First-principles data

compound  space group  theory  spin splitting between the valence band edges [eV]  E$_{CBM}$(opposite spin) − E$_{CBM}$ [eV]
Eu6 O12 Se1  R$\bar{3}$, no. 148  DFT-r2SCAN  1.12  1.67
C$_{24}$H$_{24}$O$_{18}$Yb$_2$  P$\bar{1}$, no. 2  r²SCAN+rVV10  0.00  2.54
KCrSe2  R-3m  DFT-r2SCAN  0.12  0.73
CsInNpCl6  P312  r²SCAN+U  0.11  0.68
Cl6 Co1 Na1 Sc1  P$\bar{3}$1c, no. 163  r²SCAN+U  0.04  0.65
CoSn$_2$F$_6$·6H$_2$O  P$\bar{1}$, no. 2  r²SCAN+U+rVV10  0.16  0.59
Cd1 Cu1 O6 Se2  P2$_1$/c, no. 14  r²SCAN+U  0.04  2.11
Tl2UNpS6  P21/c  r²SCAN+rVV10  0.18  0.09
Ca1 Cl6 Cs2 Pu1  Fm$\bar{3}$m, no. 225  r²SCAN+U  4.97  0.13
Br8 Cr1 K3 Na3  C2/m, no. 12  r²SCAN+U+rVV10  1.77  1.81
K3CaNp2O9  P3m1  r²SCAN+U  0.01  0.06
C$_{20}$H$_{22}$CuO$_4$  P$\bar{1}$, no. 2  r²SCAN+rVV10  0.09  0.38
C20H18N4NiO6  P-1  r²SCAN+rVV10  0.04  0.11
Cl1 F4 Li1 Np1  C2/m, no. 12  r²SCAN+U  0.47  0.83
Sr2Mn(PO4)(P2O7)  P21/c  r²SCAN+U  0.41  2.35
Eu6 H26 Mg7  C2/m, no. 12  DFT-r2SCAN  2.64  0.49